PBEsol with a finer k-mesh on r2SCAN+rVV10 geometries run on short-circuited W(110)/Hf0.5Zr0.5O2(001)/W(110) capacitor with a polar Pca2_1 film, 8 cation planes thick, ordered alloy, bcc W strained to fit the film, abrupt single-domain model, polarization counted from cubic fluorite, polarized from bottom to top, with one added H atom between cation planes 5 and 6 from the bottom, one per 79 Å², neutral cell (remark: not checked against measurements) finished: uncorrected formation energy of the extra H referenced to H2 at 0 K = 0.79 eV